Calculated properties

Task: estimate the PBEsol result for monoclinic IrTe5 [C2/m, No. 12].
Answer: energy of formation -0.1 eV per atom

Q: What does r²SCAN give for monoclinic Pt8AgAu [P2/m, No. 10]?
A: The energy of formation is 0.0 eV per atom.

Q: What does optB88-vdW give for monoclinic Pd5Te [C2/m, No. 12] (remark: doubtful: it includes the strain energy of another functional's geometry)?
A: The energy of formation is -0.1 eV per atom.

Task: estimate the MACE-MPA-0+D3(BJ) (machine-learned potential) result for orthorhombic K2PtI3Br [Amm2, No. 38].
Answer: energy of formation -1.2 eV per atom

Q: What does PET-MAD-S 1.6 (machine-learned potential) give for Ag3Te [Pm-3m]?
A: The energy of formation is 0.0 eV per atom.

Task: estimate the WC result for tetragonal Fe2Al3 [I4/mmm, No. 139] (remark: doubtful: it includes the strain energy of another functional's geometry).
Answer: energy of formation -0.3 eV per atom

Task: estimate the MACE-MPA-0 (machine-learned potential) result for tetragonal CrNi5Zn4 [P4/mmm, No. 123].
Answer: energy of formation -0.2 eV per atom

Q: What does PET-MAD-S 1.6 (machine-learned potential) give for rhombohedral MgZn3Se3Te [R3m, No. 160]?
A: The energy of formation is -0.9 eV per atom.

Task: estimate the AM05 result for FeRuAg2O8 [I-4] (remark: doubtful: it includes the strain energy of another functional's geometry).
Answer: energy of formation -0.6 eV per atom

Task: estimate the optB88-vdW result for AgInSn [R3m] (remark: doubtful: it includes the strain energy of another functional's geometry).
Answer: energy of formation 0.1 eV per atom

Q: What does HSE06 give for tetragonal Pd4CuNiIn6 [I4/mmm, No. 139]?
A: The energy of formation is -0.5 eV per atom.

Task: estimate the PBEsol result for monoclinic ordered Ga0.4Al0.6P [Cm, No. 8].
Answer: energy of formation -0.5 eV per atom

Q: What does LDA give for orthorhombic TaMoWReSe8 [Pmm2, No. 25] (remark: doubtful: it includes the strain energy of another functional's geometry)?
A: The energy of formation is -0.6 eV per atom.

Task: estimate the PBEsol result for monoclinic Ge3Si2C [Cm, No. 8].
Answer: energy of formation 0.3 eV per atom

Q: What does PBEsol+D3 give for triclinic MgCd3HgSeTe4 [P1, No. 1]?
A: The energy of formation is -0.4 eV per atom.

Task: estimate the r2SCAN+D3(BJ) result for hexagonal AlGaO3 [P61, No. 169] (remark: doubtful: it includes the strain energy of another functional's geometry).
Answer: energy of formation -2.5 eV per atom